Relaxed structures from a DFT study of an As vacancy near the interface of pseudomorphic In0.5Al0.5As on In0.5Ga0.5As(001)

They can include metastable forms and reference structures, such as a clean host or a free molecule. Learned potentials proposed many of the starting structures, and made any amorphous part.

A periodic cell (Al24As95Ga24In48, charge -3), relaxed in HSE06:
191
Lattice="11.8138 0 0 0 11.8138 0 0 0 35.1779" pbc="T T T"
As 4.28 1.497 0.704
As 10.189 1.494 0.704
As 1.57 4.476 0.704
As 7.474 4.479 0.701
As 4.28 7.403 0.705
As 10.186 7.402 0.703
As 1.561 10.393 0.698
As 7.476 10.382 0.703
In 5.876 0.035 2.201
In 11.783 0.04 2.213
Ga 2.924 2.992 2.19
Ga 8.831 2.993 2.18
In 5.878 5.942 2.205
In 11.786 5.945 2.201
Ga 2.916 8.907 2.174
Ga 8.83 8.897 2.188
As 7.459 1.534 3.64
As 10.187 4.466 3.644
As 1.548 7.455 3.639
As 4.268 10.377 3.642
As 1.551 1.54 3.658
As 4.278 4.47 3.656
As 7.455 7.441 3.654
As 10.185 10.368 3.655
Ga 2.91 0.049 5.14
Ga 8.812 0.05 5.129
Ga 2.91 5.98 5.124
Ga 8.828 5.957 5.128
In 5.85 8.913 5.15
In 5.868 2.994 5.152
In 11.779 3.021 5.165
In 11.776 8.911 5.168
As 4.267 1.526 6.597
As 10.192 1.51 6.579
As 7.456 4.494 6.582
As 1.529 4.558 6.591
As 4.262 7.438 6.608
As 10.177 7.423 6.603
As 1.554 10.396 6.608
As 7.417 10.418 6.584
Ga 2.889 3.053 8.039
In 5.82 0.041 8.135
In 11.776 0.054 8.117
Ga 8.828 3.003 8.053
In 5.867 5.966 8.09
Ga 2.903 8.916 8.132
Ga 8.792 8.93 8.05
In 11.787 6.022 8.168
As 7.461 1.543 9.506
As 1.55 1.607 9.488
As 4.261 4.499 9.527
As 10.186 4.462 9.526
As 7.443 7.457 9.535
As 10.143 10.375 9.5
As 4.204 10.419 9.612
As 1.494 7.552 9.657
Ga 8.879 0.107 11.009
In 5.902 3.038 10.988
Ga 8.824 5.943 10.993
Ga 2.893 5.982 11.026
In 5.835 8.919 11.043
Ga 2.77 0.131 11.112
In 11.701 2.924 11.058
In 11.735 9.146 11.225
As 4.38 1.524 12.42
As 1.585 4.407 12.443
As 10.206 7.374 12.43
As 7.527 10.346 12.435
As 7.5 4.46 12.452
As 4.229 7.461 12.522
As 10.381 1.269 12.576
In 1.262 10.829 13.024
Ga 8.932 2.862 13.796
Ga 2.949 2.875 13.917
In 0.012 5.913 13.897
In 5.878 5.933 13.904
Ga 8.946 8.896 13.945
In 5.92 11.802 13.895
Ga 2.838 8.96 14.076
As 1.542 1.169 15.077
As 10.476 10.464 15.107
As 7.551 1.447 15.344
As 10.258 4.353 15.323
As 4.33 4.382 15.362
As 7.545 7.355 15.359
As 4.44 10.285 15.449
As 1.603 7.303 15.46
In 0.066 2.742 16.627
In 11.76 8.883 16.737
Ga 8.996 11.707 16.672
Ga 2.978 11.805 16.73
In 5.947 2.903 16.795
Ga 2.96 5.806 16.845
Ga 8.905 5.843 16.78
In 6.006 8.803 16.88
As 10.254 1.417 18.238
As 1.587 4.268 18.237
As 1.624 10.295 18.243
As 4.337 1.433 18.274
As 7.532 4.389 18.283
As 4.334 7.327 18.296
As 10.248 7.343 18.27
As 7.613 10.313 18.285
Al 2.978 2.888 19.728
Al 8.906 2.9 19.695
In 0.033 5.824 19.669
In 5.935 5.863 19.74
Al 2.966 8.827 19.705
Al 8.908 8.812 19.736
In 0.037 11.766 19.696
In 5.953 11.762 19.694
As 1.617 1.428 21.218
As 7.537 1.441 21.194
As 4.323 4.382 21.212
As 10.237 4.387 21.197
As 1.615 7.327 21.179
As 7.531 7.352 21.22
As 4.333 10.299 21.195
As 10.255 10.299 21.215
Al 2.97 5.874 22.649
Al 8.886 11.779 22.649
In 0.021 2.918 22.656
In 5.934 2.911 22.654
Al 8.885 5.868 22.654
In 0.032 8.809 22.651
In 5.923 8.831 22.66
Al 2.979 11.773 22.655
As 4.323 1.444 24.142
As 10.227 1.447 24.142
As 1.61 4.411 24.14
As 7.519 4.406 24.14
As 4.317 7.353 24.14
As 10.23 7.351 24.142
As 1.617 10.305 24.139
As 7.519 10.319 24.14
Al 2.966 2.933 25.589
Al 8.872 2.931 25.592
In 0.013 5.883 25.606
In 5.918 5.883 25.6
Al 2.967 8.837 25.596
Al 8.872 8.839 25.588
In 0.015 11.786 25.597
In 5.921 11.791 25.606
As 1.602 1.47 27.071
As 7.509 1.473 27.078
As 4.31 4.412 27.076
As 10.216 4.41 27.078
As 1.602 7.379 27.079
As 7.508 7.379 27.073
As 4.311 10.318 27.079
As 10.217 10.318 27.075
In 0.003 2.943 28.547
In 5.909 2.946 28.549
Al 2.955 5.9 28.531
Al 8.861 5.901 28.53
In 0.002 8.852 28.549
In 5.91 8.851 28.549
Al 2.955 11.808 28.53
Al 8.863 11.807 28.53
As 4.3 1.47 30.011
As 10.207 1.47 30.011
As 1.591 4.443 30.009
As 7.498 4.444 30.011
As 4.299 7.377 30.012
As 10.206 7.376 30.011
As 1.592 10.351 30.011
As 7.499 10.35 30.009
In 5.899 0.006 31.494
In 11.805 0.006 31.494
Al 2.945 2.963 31.468
Al 8.852 2.962 31.47
In 5.899 5.913 31.494
In 11.806 5.913 31.494
Al 2.944 8.869 31.471
Al 8.851 8.869 31.469
As 1.581 1.509 32.943
As 7.488 1.506 32.946
As 4.288 4.437 32.946
As 10.196 4.436 32.947
As 1.58 7.414 32.947
As 7.488 7.414 32.945
As 4.289 10.344 32.948
As 10.194 10.344 32.945
Al 2.933 0.027 34.408
Al 8.841 0.023 34.411
In 5.887 2.975 34.439
In 11.796 2.974 34.441
Al 2.935 5.931 34.411
Al 8.841 5.931 34.409
In 5.888 8.881 34.44
In 11.792 8.884 34.439

A periodic cell (Al24As95Ga24In48, charge +2, net moment 1 μB), relaxed in HSE06:
191
Lattice="11.8138 0 0 0 11.8138 0 0 0 35.1779" pbc="T T T"
As 4.307 1.494 0.689
As 10.216 1.493 0.686
As 1.593 4.46 0.684
As 7.5 4.461 0.689
As 4.31 7.399 0.687
As 10.213 7.399 0.688
As 1.592 10.374 0.689
As 7.5 10.365 0.684
In 5.91 0.027 2.142
Ga 2.954 2.986 2.139
Ga 8.863 2.982 2.138
In 0 5.932 2.143
In 5.909 5.937 2.149
Ga 2.954 8.892 2.133
Ga 8.856 8.887 2.139
In 0 0.036 2.152
As 1.583 1.529 3.628
As 7.497 1.51 3.615
As 4.313 4.464 3.623
As 10.221 4.461 3.62
As 1.587 7.425 3.608
As 7.494 7.42 3.628
As 4.319 10.366 3.617
As 10.219 10.366 3.616
Ga 2.958 0.044 5.051
Ga 8.863 0.038 5.061
In 0.002 3.012 5.093
In 5.915 2.994 5.068
Ga 8.861 5.939 5.071
Ga 2.954 5.963 5.056
In 5.903 8.897 5.085
In 11.805 8.888 5.069
As 4.315 1.519 6.539
As 10.222 1.514 6.547
As 1.592 10.375 6.527
As 1.574 4.539 6.56
As 7.495 4.472 6.553
As 4.31 7.421 6.566
As 10.225 7.418 6.561
As 7.508 10.372 6.556
Ga 2.972 3.058 7.941
In 11.811 0.017 7.971
In 5.92 0.05 7.984
Ga 8.862 2.994 7.995
In 5.911 5.948 8.013
Ga 2.921 8.9 7.987
Ga 8.861 8.88 8.013
In 0 6.004 8.075
As 1.554 1.591 9.395
As 7.486 1.524 9.473
As 4.311 4.479 9.488
As 10.226 4.463 9.485
As 7.492 7.421 9.5
As 4.33 10.338 9.481
As 10.227 10.394 9.489
As 1.587 7.517 9.592
Ga 3.243 0.369 10.6
Ga 8.841 0.042 10.918
In 5.922 3.012 10.94
Ga 8.862 5.93 10.939
In 11.805 3.001 10.964
Ga 2.926 5.92 10.954
In 5.94 8.905 10.994
In 11.742 8.962 11.059
As 4.349 1.489 12.439
As 10.228 1.471 12.387
As 1.597 4.436 12.43
As 7.526 4.434 12.428
As 4.341 7.367 12.415
As 7.55 10.346 12.43
As 10.224 7.373 12.47
In 11.736 11.698 13.814
Ga 2.93 2.939 13.89
Ga 8.864 2.928 13.905
In 5.92 5.853 13.927
In 11.799 5.857 13.909
Ga 8.841 8.817 13.922
In 5.94 11.774 13.884
Ga 3.217 8.507 14.233
As 1.584 1.352 15.258
As 7.493 1.456 15.36
As 4.314 4.371 15.368
As 10.225 4.38 15.373
As 7.486 7.349 15.382
As 4.334 10.322 15.376
As 10.223 10.259 15.375
As 1.545 7.283 15.458
In 0.001 2.851 16.798
Ga 8.861 5.865 16.845
Ga 2.924 11.774 16.846
Ga 8.86 11.792 16.829
In 5.91 2.915 16.865
Ga 2.966 5.803 16.894
In 5.921 8.809 16.892
In 11.807 8.838 16.912
As 4.308 1.421 18.291
As 10.224 1.424 18.298
As 1.572 4.335 18.295
As 7.497 4.404 18.307
As 4.31 7.325 18.315
As 10.217 7.325 18.316
As 1.595 10.316 18.327
As 7.509 10.318 18.304
Al 2.954 2.895 19.771
Al 8.862 2.919 19.759
In 0.001 5.844 19.79
In 5.913 5.867 19.811
Al 2.956 8.817 19.775
Al 8.861 8.822 19.769
In 5.903 11.777 19.797
In 11.807 11.784 19.813
As 1.597 1.453 21.244
As 7.504 1.46 21.224
As 4.301 4.376 21.227
As 10.209 4.376 21.234
As 1.594 7.351 21.222
As 7.505 7.369 21.237
As 4.307 10.286 21.234
As 10.209 10.287 21.235
In 0 2.925 22.731
In 5.908 2.924 22.722
Al 2.954 5.873 22.689
Al 8.862 5.878 22.692
In 0.001 8.823 22.719
In 5.909 8.832 22.73
Al 2.955 11.78 22.695
Al 8.857 11.787 22.69
As 4.305 1.438 24.159
As 10.208 1.438 24.16
As 1.598 4.421 24.162
As 7.504 4.42 24.158
As 4.302 7.343 24.158
As 10.21 7.345 24.161
As 1.596 10.32 24.157
As 7.505 10.33 24.162
Al 2.954 2.935 25.615
Al 8.86 2.936 25.615
In 0.001 5.889 25.647
In 5.907 5.888 25.645
Al 2.953 8.839 25.616
Al 8.861 8.843 25.616
In 0 11.792 25.642
In 5.907 11.797 25.648
As 1.597 1.475 27.084
As 7.504 1.478 27.087
As 4.303 4.405 27.087
As 10.21 4.405 27.086
As 1.598 7.383 27.088
As 7.504 7.384 27.085
As 4.303 10.311 27.086
As 10.21 10.312 27.087
Al 2.954 5.9 28.54
Al 8.86 5.901 28.539
Al 2.953 11.807 28.538
Al 8.861 11.808 28.54
In 0.001 2.946 28.564
In 5.908 2.947 28.566
In 0.001 8.854 28.566
In 5.907 8.854 28.565
As 4.303 1.465 30.012
As 10.21 1.466 30.013
As 1.597 4.44 30.013
As 7.505 4.44 30.013
As 4.303 7.373 30.014
As 10.21 7.372 30.013
As 1.598 10.347 30.013
As 7.504 10.347 30.013
In 0.001 0.005 31.483
In 5.907 0.006 31.483
Al 2.954 2.959 31.463
Al 8.861 2.959 31.464
In 0.001 5.913 31.484
In 5.908 5.912 31.483
Al 2.953 8.866 31.465
Al 8.861 8.865 31.464
As 1.597 1.495 32.938
As 7.503 1.496 32.941
As 4.304 4.434 32.94
As 10.21 4.434 32.94
As 1.596 7.404 32.942
As 7.504 7.402 32.939
As 4.303 10.342 32.94
As 10.211 10.341 32.94
Al 2.954 0.02 34.389
Al 8.861 0.017 34.388
In 0.001 2.97 34.4
In 5.908 2.972 34.404
Al 2.954 5.925 34.389
Al 8.86 5.924 34.389
In 0 8.88 34.406
In 5.907 8.877 34.4

A periodic cell (Al24As95Ga24In48, net moment 1 μB), relaxed in HSE06:
191
Lattice="11.8138 0 0 0 11.8138 0 0 0 35.1779" pbc="T T T"
As 4.298 1.496 0.707
As 10.209 1.495 0.703
As 1.587 4.468 0.703
As 7.494 4.471 0.708
As 4.304 7.402 0.704
As 10.206 7.402 0.704
As 1.587 10.387 0.71
As 7.495 10.373 0.703
In 5.899 0.031 2.179
In 11.809 0.048 2.195
Ga 2.945 2.989 2.175
Ga 8.857 2.988 2.17
In 5.902 5.944 2.189
In 11.808 5.942 2.18
Ga 2.951 8.901 2.167
Ga 8.852 8.893 2.174
As 7.487 1.519 3.637
As 4.302 4.469 3.649
As 10.216 4.467 3.645
As 1.578 7.44 3.633
As 10.215 10.369 3.644
As 1.574 1.542 3.666
As 7.485 7.434 3.657
As 4.312 10.37 3.651
Ga 2.942 0.042 5.107
Ga 8.849 0.042 5.103
In 5.9 2.993 5.112
Ga 2.94 5.971 5.101
Ga 8.859 5.953 5.111
In 5.903 8.911 5.146
In 11.812 8.909 5.124
In -0.001 3.036 5.155
As 4.301 1.523 6.573
As 10.214 1.516 6.568
As 7.484 4.483 6.572
As 1.562 4.571 6.615
As 4.293 7.43 6.597
As 10.225 7.429 6.59
As 1.587 10.385 6.589
As 7.502 10.392 6.605
In 11.795 0.044 8.047
Ga 2.938 3.041 8
Ga 8.854 3.003 8.022
In 5.877 0.045 8.06
In 5.898 5.956 8.05
Ga 2.937 8.906 8.08
Ga 8.884 8.908 8.066
In 0.007 6.064 8.159
As 1.577 1.569 9.447
As 7.483 1.531 9.489
As 4.294 4.485 9.507
As 10.218 4.479 9.498
As 7.492 7.429 9.514
As 4.279 10.386 9.544
As 10.271 10.356 9.554
As 1.543 7.6 9.696
Ga 8.869 0.049 10.921
In 11.786 2.974 10.949
Ga 2.838 0.062 10.973
In 5.893 2.993 10.962
Ga 2.894 5.935 10.968
Ga 8.876 5.954 10.966
In 5.92 8.932 10.972
In 0.113 9.244 11.346
As 10.286 1.414 12.42
As 4.323 1.474 12.404
As 1.592 4.411 12.432
As 7.545 4.415 12.414
As 4.356 7.358 12.412
As 10.266 7.429 12.407
As 7.551 10.345 12.427
In 0.165 11.408 13.437
In 5.926 11.804 13.84
Ga 2.944 2.886 13.88
Ga 8.896 2.893 13.876
In 5.937 5.833 13.91
In 11.779 5.871 13.852
Ga 8.887 8.821 13.909
Ga 3.213 8.505 14.208
As 1.537 1.255 15.15
As 7.504 1.443 15.345
As 10.236 4.373 15.348
As 10.298 10.334 15.271
As 4.309 4.365 15.352
As 1.54 7.273 15.436
As 7.505 7.343 15.359
As 4.349 10.314 15.353
In 0.015 2.788 16.701
In 5.913 2.905 16.826
Ga 8.869 5.853 16.812
In 11.781 8.862 16.834
Ga 2.905 11.77 16.776
Ga 8.903 11.768 16.762
Ga 2.962 5.795 16.862
In 5.931 8.797 16.854
As 1.564 4.296 18.244
As 4.299 1.409 18.254
As 10.23 1.42 18.267
As 7.502 4.391 18.287
As 4.31 7.322 18.293
As 10.225 7.328 18.283
As 1.596 10.299 18.29
As 7.529 10.31 18.266
Al 2.953 2.884 19.731
Al 8.87 2.908 19.726
In 0.007 5.825 19.727
Al 2.953 8.812 19.742
Al 8.864 8.814 19.735
In 5.907 11.765 19.738
In 5.914 5.86 19.772
In 0 11.773 19.762
As 1.598 1.441 21.221
As 7.503 1.445 21.197
As 4.299 4.37 21.203
As 10.213 4.376 21.209
As 1.592 7.332 21.192
As 7.507 7.359 21.217
As 4.31 10.286 21.208
As 10.213 10.285 21.212
In 0.002 2.919 22.694
In 5.909 2.914 22.685
Al 2.953 5.866 22.663
Al 8.864 5.872 22.667
In 0.002 8.812 22.68
In 5.908 8.828 22.695
Al 2.957 11.773 22.671
Al 8.858 11.779 22.663
As 4.305 1.436 24.144
As 10.208 1.436 24.142
As 1.597 4.413 24.146
As 7.502 4.411 24.14
As 4.301 7.341 24.14
As 10.211 7.343 24.146
As 1.595 10.309 24.138
As 7.504 10.322 24.146
Al 2.954 2.93 25.601
Al 8.859 2.931 25.6
In 0.001 5.885 25.628
In 5.907 5.883 25.623
Al 2.953 8.835 25.6
Al 8.86 8.839 25.601
In 0 11.787 25.619
In 5.907 11.792 25.628
As 1.593 1.47 27.075
As 7.502 1.474 27.08
As 4.302 4.404 27.079
As 10.208 4.404 27.078
As 1.595 7.379 27.08
As 7.501 7.379 27.077
As 4.301 10.309 27.078
As 10.209 10.311 27.079
Al 2.952 5.899 28.537
Al 8.858 5.899 28.535
Al 2.951 11.805 28.534
Al 8.859 11.806 28.536
In 5.906 2.945 28.561
In 11.812 2.944 28.559
In -0.001 8.852 28.561
In 5.905 8.851 28.56
As 4.3 1.465 30.012
As 10.207 1.465 30.014
As 1.593 4.441 30.013
As 7.5 4.441 30.014
As 4.299 7.372 30.015
As 10.207 7.372 30.013
As 1.594 10.347 30.014
As 7.5 10.348 30.013
In 5.904 0.007 31.495
In 11.811 0.006 31.494
Al 2.95 2.96 31.47
Al 8.857 2.96 31.472
In 5.904 5.912 31.494
In 11.811 5.915 31.496
Al 2.95 8.867 31.473
Al 8.858 8.867 31.471
As 1.592 1.502 32.946
As 4.299 4.434 32.949
As 10.205 4.434 32.949
As 7.499 7.407 32.947
As 4.298 10.342 32.95
As 10.206 10.341 32.949
As 7.498 1.501 32.951
As 1.591 7.41 32.953
Al 2.948 0.024 34.406
Al 8.856 0.02 34.408
In 5.902 2.975 34.432
In 11.81 2.974 34.427
Al 2.95 5.928 34.408
Al 8.855 5.928 34.407
In 5.904 8.88 34.426
In 11.81 8.886 34.435

A periodic cell (Al48As191Ga48In96, charge +3), relaxed in HSE06:
383
Lattice="11.8138 11.8138 0 -11.8138 11.8138 0 0 0 35.1779" pbc="T T T"
As -4.31 4.435 0.681
As 1.596 4.434 0.681
As -1.594 7.392 0.682
As 4.312 7.39 0.682
As -10.222 10.348 0.681
As -4.315 10.343 0.682
As 1.594 10.341 0.68
As 7.503 10.339 0.681
As -7.503 13.301 0.685
As -1.598 13.3 0.683
As 4.313 13.299 0.681
As 10.221 13.298 0.682
As -4.316 16.249 0.683
As 1.592 16.251 0.681
As -1.598 19.206 0.684
As 4.312 19.208 0.684
In 0.001 0.011 2.141
Ga -2.95 2.962 2.142
Ga 2.952 2.962 2.149
In -5.902 5.917 2.133
In 0.001 5.911 2.13
In 5.905 5.913 2.138
Ga -8.862 8.875 2.141
Ga -2.956 8.867 2.141
Ga 2.954 8.869 2.139
Ga 8.859 8.868 2.148
In -5.908 11.822 2.136
In 0 11.822 2.13
In 5.913 11.824 2.13
Ga -2.957 14.776 2.145
Ga 2.957 14.781 2.139
In -0.001 17.73 2.136
As -1.586 4.442 3.614
As 4.316 4.443 3.62
As -4.314 7.39 3.616
As 1.592 7.386 3.609
As 4.322 10.349 3.607
As 10.224 10.348 3.615
As -7.5 10.354 3.613
As -1.595 10.353 3.609
As -10.224 13.3 3.621
As -4.322 13.299 3.615
As 1.587 13.302 3.605
As 7.502 13.295 3.61
As -1.597 16.26 3.613
As 4.319 16.26 3.61
As -4.32 19.2 3.617
As 1.585 19.214 3.605
In -0.012 8.858 5.046
Ga 2.968 11.841 5.046
In -0.002 2.965 5.074
Ga -2.952 5.912 5.069
Ga 2.951 5.919 5.072
In -5.915 8.867 5.06
In 5.905 8.87 5.064
Ga -8.863 11.823 5.077
Ga -2.958 11.825 5.066
Ga 8.867 11.828 5.069
In -5.911 14.775 5.076
In -0.004 14.781 5.057
In 5.92 14.786 5.055
Ga -2.957 17.731 5.08
Ga 2.96 17.752 5.052
In -0.002 20.684 5.072
As -4.312 4.439 6.546
As -1.585 7.395 6.55
As -10.224 10.342 6.545
As 1.59 10.35 6.506
As 7.506 10.334 6.538
As -4.334 10.355 6.537
As -1.6 13.313 6.542
As 4.324 13.311 6.535
As 10.229 13.299 6.55
As 1.575 16.288 6.512
As 4.317 19.212 6.546
As 1.598 4.439 6.555
As 4.319 7.395 6.554
As -7.502 13.305 6.552
As -4.322 16.251 6.554
As -1.597 19.212 6.55
In 0.013 11.824 7.945
Ga 2.98 14.855 7.933
In 0.004 0.003 8.005
Ga -2.946 2.964 7.998
Ga 2.947 2.953 8.021
In -5.899 5.924 7.993
In 0.001 5.905 8.003
In 5.905 5.913 8.016
Ga -8.863 8.871 8.006
Ga -2.99 8.859 7.973
Ga 2.942 8.897 7.956
Ga 8.864 8.872 8.018
In -5.924 11.819 8.01
In 5.945 11.845 7.971
Ga -2.96 14.778 8.016
In -0.003 17.744 8.007
As -1.628 10.41 9.444
As 1.553 13.391 9.396
As -1.583 4.435 9.49
As 4.314 4.439 9.491
As -4.315 7.392 9.489
As 1.644 7.403 9.506
As -7.505 10.344 9.486
As 4.339 10.327 9.475
As 10.232 10.342 9.484
As -10.222 13.285 9.488
As -4.332 13.3 9.483
As 7.511 13.3 9.484
As -1.6 16.265 9.479
As 4.324 16.266 9.477
As -4.324 19.205 9.489
As 1.587 19.211 9.481
Ga 3.278 12.199 10.576
In -0.326 8.572 10.666
In -0.008 2.933 10.944
Ga -2.988 5.872 10.941
In -5.928 8.857 10.941
Ga 8.887 11.827 10.941
In 5.935 14.802 10.926
Ga 2.963 17.752 10.935
Ga 2.94 5.851 10.99
In 5.957 8.888 10.983
Ga -8.867 11.81 10.96
Ga -3.02 11.813 10.965
In -5.925 14.762 10.961
In 0.011 14.841 10.957
Ga -2.952 17.739 10.96
In 0.004 20.682 10.956
As -4.325 4.428 12.449
As 1.591 4.386 12.437
As 4.34 7.368 12.413
As -10.225 10.338 12.43
As -4.35 10.337 12.43
As 7.548 10.338 12.43
As -7.501 13.284 12.431
As -1.63 13.342 12.367
As 4.339 13.306 12.446
As 10.229 13.287 12.434
As -4.324 16.247 12.411
As 1.591 16.289 12.423
As -1.585 19.202 12.426
As 4.312 19.205 12.428
As -1.631 7.332 12.492
In 0.01 5.834 13.903
Ga -8.867 8.866 13.899
Ga -3.02 8.861 13.894
In -5.928 11.817 13.919
In 5.956 11.788 13.877
Ga -8.851 14.737 13.923
Ga 8.861 14.75 13.899
Ga -2.987 14.802 13.918
Ga 2.941 14.824 13.869
In -5.878 17.686 13.934
In -0.007 17.743 13.916
In 5.888 17.727 13.899
Ga -2.927 20.662 13.918
In 0.004 23.62 13.904
In -0.326 12.103 14.194
Ga 3.28 8.474 14.284
As -1.6 4.409 15.38
As 4.324 4.407 15.382
As -4.333 7.377 15.377
As -7.505 10.33 15.374
As -1.627 10.264 15.415
As 4.34 10.346 15.385
As 10.232 10.331 15.375
As -10.227 13.279 15.378
As -4.315 13.284 15.37
As 1.643 13.273 15.353
As 7.489 13.285 15.371
As -1.583 16.239 15.369
As 4.314 16.235 15.368
As -4.303 19.19 15.375
As 1.591 19.205 15.371
As 1.553 7.285 15.463
Ga -2.961 5.896 16.84
Ga 8.864 11.803 16.838
In 5.905 14.762 16.846
Ga 2.947 17.723 16.835
In -0.004 2.93 16.854
Ga 2.98 5.819 16.923
In 5.946 8.829 16.89
In -5.925 8.857 16.851
In 0.013 8.85 16.916
Ga -8.863 11.804 16.85
Ga -2.99 11.815 16.883
Ga 2.943 11.778 16.899
In -5.898 14.751 16.868
In 0.002 14.771 16.859
Ga -2.945 17.71 16.858
In 0.004 20.672 16.857
As -4.319 4.425 18.305
As 1.578 4.387 18.347
As -1.603 7.361 18.318
As 4.321 7.363 18.324
As -10.22 10.333 18.315
As -4.33 10.321 18.322
As 7.509 10.341 18.321
As -7.501 13.277 18.313
As -1.588 13.279 18.309
As 4.315 13.279 18.305
As 10.212 13.276 18.31
As -4.307 16.236 18.314
As 1.602 16.237 18.304
As -1.589 19.19 18.31
As 4.308 19.184 18.308
As 1.593 10.326 18.352
In -0.004 5.893 19.804
Al -2.957 8.85 19.784
Al 2.967 8.836 19.802
In -5.915 11.809 19.8
In -0.012 11.817 19.815
In 5.906 11.805 19.797
Al -8.854 14.738 19.799
Al -2.951 14.762 19.782
Al 2.951 14.756 19.778
Al 8.856 14.759 19.772
In -5.893 17.702 19.805
In -0.002 17.711 19.787
In 5.903 17.714 19.785
Al -2.947 20.661 19.782
Al 2.951 20.666 19.775
In -0.002 23.618 19.787
As -1.608 4.413 21.24
As 4.309 4.414 21.243
As -4.312 7.377 21.237
As 1.597 7.374 21.246
As -7.51 10.32 21.24
As -1.604 10.32 21.244
As 4.311 10.325 21.245
As 10.213 10.326 21.238
As -10.219 13.277 21.247
As -4.304 13.286 21.237
As 1.602 13.29 21.244
As 7.504 13.291 21.236
As -1.597 16.231 21.238
As 4.305 16.23 21.232
As -4.302 19.195 21.243
As 1.6 19.19 21.233
In -0.001 2.945 22.715
Al -2.957 5.899 22.706
Al 2.957 5.895 22.711
In -5.908 8.853 22.714
In 0 8.853 22.721
In 5.912 8.851 22.72
Al -8.861 11.8 22.71
Al -2.956 11.808 22.709
Al 2.954 11.806 22.711
Al 8.859 11.807 22.703
In -5.902 14.758 22.717
In 0 14.764 22.72
In 5.905 14.762 22.713
Al -2.949 17.713 22.708
Al 2.953 17.712 22.702
In 0.001 20.665 22.71
As -4.31 4.427 24.164
As 1.598 4.425 24.165
As -1.603 7.374 24.164
As 4.307 7.375 24.165
As -10.216 10.329 24.165
As -4.309 10.333 24.165
As 1.6 10.334 24.167
As 7.508 10.336 24.166
As -7.507 13.28 24.163
As -1.6 13.282 24.165
As 4.306 13.284 24.165
As 10.21 13.282 24.163
As -4.304 16.241 24.165
As 1.602 16.242 24.166
As -1.599 19.19 24.165
As 4.305 19.187 24.162
In 0 5.902 25.634
Al -2.954 8.856 25.63
Al 2.955 8.856 25.631
In -5.907 11.809 25.635
In 0 11.81 25.637
In 5.907 11.811 25.635
Al -8.86 14.761 25.628
Al -2.952 14.763 25.631
Al 2.954 14.763 25.631
Al 8.859 14.763 25.629
In -5.905 17.716 25.635
In 0.001 17.717 25.635
In 5.905 17.716 25.635
Al -2.952 20.67 25.629
Al 2.953 20.667 25.629
In -0.001 23.622 25.632
As -1.602 4.426 27.088
As 4.306 4.426 27.087
As -4.309 7.382 27.089
As 1.599 7.382 27.088
As -7.508 10.332 27.088
As -1.601 10.333 27.089
As 4.306 10.334 27.089
As 10.213 10.333 27.089
As -10.215 13.287 27.087
As -4.307 13.288 27.088
As 1.6 13.29 27.09
As 7.506 13.29 27.09
As -1.6 16.24 27.089
As 4.306 16.24 27.091
As -4.306 19.196 27.088
As 1.6 19.195 27.091
In 0 2.952 28.551
Al -2.954 5.906 28.552
Al 2.954 5.906 28.55
In -5.908 8.859 28.553
In 0 8.859 28.553
In 5.908 8.859 28.552
Al -8.861 11.812 28.55
Al -2.954 11.812 28.552
Al 2.954 11.813 28.553
Al 8.861 11.813 28.552
In -5.906 14.766 28.552
In 0.001 14.767 28.555
In 5.907 14.766 28.554
Al -2.953 17.719 28.552
Al 2.953 17.719 28.554
In 0 20.673 28.553
As -4.307 4.43 30.014
As 1.599 4.43 30.01
As -1.601 7.385 30.012
As 4.306 7.384 30.012
As -10.214 10.337 30.013
As -4.308 10.337 30.013
As 1.599 10.337 30.013
As 7.506 10.337 30.013
As -7.508 13.291 30.011
As -1.601 13.291 30.013
As 4.306 13.291 30.014
As 10.213 13.292 30.012
As -4.307 16.243 30.012
As 1.599 16.244 30.015
As -1.601 19.198 30.013
As 4.306 19.199 30.015
In 0.001 0.002 31.47
Al -2.953 2.955 31.474
Al 2.954 2.956 31.472
In -5.907 5.909 31.472
In 0.001 5.908 31.469
In 5.907 5.909 31.47
Al -8.861 8.863 31.476
Al -2.954 8.862 31.474
Al 2.954 8.862 31.474
Al 8.861 8.862 31.474
In -5.907 11.816 31.471
In 0 11.816 31.471
In 5.908 11.816 31.471
Al -2.954 14.769 31.475
Al 2.954 14.769 31.476
In 0 17.723 31.473
As -1.6 4.436 32.937
As 4.306 4.436 32.935
As -4.307 7.385 32.938
As 1.6 7.384 32.936
As -7.508 10.345 32.938
As -1.601 10.344 32.937
As 4.306 10.343 32.937
As 10.213 10.343 32.937
As -10.214 13.292 32.935
As -4.309 13.292 32.938
As 1.599 13.291 32.938
As 7.507 13.291 32.938
As -1.602 16.25 32.938
As 4.306 16.251 32.939
As -4.308 19.197 32.937
As 1.598 19.2 32.939
In 0.001 2.958 34.388
Al -2.952 5.912 34.397
Al 2.954 5.911 34.397
In -5.908 8.866 34.389
In 0 8.864 34.387
In 5.908 8.864 34.388
Al -8.861 11.822 34.398
Al -2.954 11.819 34.398
Al 2.955 11.819 34.397
Al 8.862 11.819 34.398
In -5.908 14.772 34.389
In -0.001 14.773 34.389
In 5.909 14.773 34.389
Al -2.955 17.726 34.399
Al 2.954 17.728 34.399
In -0.001 20.681 34.392
